the gas-phase dissociative ionization e⁻ + C2HCl3 → CHClCCl + Cl⁺ + 2 e⁻, parent molecule: trichloroethylene by ωB97M-V//ωB97X-D3(BJ) => thermodynamic threshold (T = 0 K) 16.85 eV
gas-phase ion-pair formation e⁻ + Mo(NtBu)(NMe2)2 → Mo(NMe2)2⁻ + NtBu⁺ (rearranged) + e⁻ by r2SCAN-D4//ωB97X-D3(BJ) (remark: not checked against measurements; the double hybrid and the other functionals disagree; a ground state's spin is unsure) => thermodynamic threshold (T = 0 K) 10.09 eV
electron-attachment-induced NH₂ loss from gas-phase Ta(NH₂)₃ giving Ta(NH₂)₂⁻ by CCSD(T)//ωB97X-D3(BJ) (remark: not checked against measurements) => thermodynamic threshold (T = 0 K) 3.96 eV
gas-phase dissociative ionization e⁻ + Me2SO2 → CH3SO2CH2 + H⁺ + 2 e⁻, parent molecule: dimethyl sulfone by ωB97M-V//ωB97X-D3(BJ) (remark: not checked against measurements) => thermodynamic threshold (T = 0 K) 17.90 eV
gas-phase dissociative electron attachment e⁻ + Ga(OiPr) → Ga + OiPr⁻ by PBE0-D3(BJ)//ωB97X-D3(BJ) (remark: not checked against measurements) => thermodynamic threshold (T = 0 K) 2.36 eV
fragmentation of gaseous VO₂(OH) into VO₂ and OH⁻ upon electron capture by ωB97M-V//ωB97X-D3(BJ) (remark: not checked against measurements; unsure, as CCSD(T) disagrees) => thermodynamic threshold (T = 0 K) 2.76 eV
gas-phase dissociative ionization e⁻ + Sn(CH2SiMe3)Cl3 → SnCl3 + CH2SiMe3⁺ (rearranged) + 2 e⁻ by B2GP-PLYP-D3(BJ)//ωB97X-D3(BJ) (remark: not checked against measurements) => thermodynamic threshold (T = 0 K) 9.50 eV
gas-phase reaction e + PtF → F⁺ + Pt + 2e by CCSD(T)//ωB97X-D3(BJ) (remark: not checked against measurements; a ground state's spin is unsure) => thermodynamic threshold (T = 0 K) 20.78 eV
gas-phase dissociative electron attachment e⁻ + GeMe(SiH3) → GeMe⁻ + SiH3 by ωB97M-V//ωB97X-D3(BJ) (remark: not checked against measurements) => thermodynamic threshold (T = 0 K) 1.69 eV
dissociative electron capture by gaseous CHFClBr to give CHClBr + F⁻ by CCSD(T)//ωB97X-D3(BJ) (remark: not checked against measurements) => thermodynamic threshold (T = 0 K) 1.25 eV
formation of the ZrCl₃⁺/H⁻ ion pair in electron collisions with free ZrHCl₃ molecules by r2SCAN-D4//ωB97X-D3(BJ) (remark: not checked against measurements) => thermodynamic threshold (T = 0 K) 9.94 eV
gas-phase ion-pair formation e⁻ + InMe(SH) → InMe⁺ + SH⁻ + e⁻ by ωB97M-V//ωB97X-D3(BJ) (remark: not checked against measurements) => thermodynamic threshold (T = 0 K) 6.97 eV